[PET-OMAD-S (machine-learned potential)] Mg3Rh2Cu (P4/mmm, tetragonal): formation energy = -0.3 eV/atom
[r²SCAN] Mg4Cd3Hg3S2Se8 (Pm, monoclinic): formation energy = -0.9 eV/atom
[PET-OMAD-S (machine-learned potential)] MgYPdAu (F-43m, cubic): formation energy = -0.8 eV/atom
[mBEEF] RhAl3S6 (R-3, rhombohedral) (remark: doubtful: it includes the strain energy of another functional's geometry): formation energy = -1.0 eV/atom
[LAK] Ba3Sr3Sn2O2 (R-3m, rhombohedral): formation energy = -1.6 eV/atom
[r²SCAN+rVV10] TaWSe4 (Pmma, orthorhombic): formation energy = -0.8 eV/atom
[HSE] CoCu5Al4 (C2/m, monoclinic) (remark: doubtful: it includes the strain energy of another functional's geometry): formation energy = -0.2 eV/atom
[DFT-LDA] ordered Hf0.5Ti0.5S2 (C2/m, monoclinic) (remark: doubtful: it includes the strain energy of another functional's geometry): formation energy = -1.6 eV/atom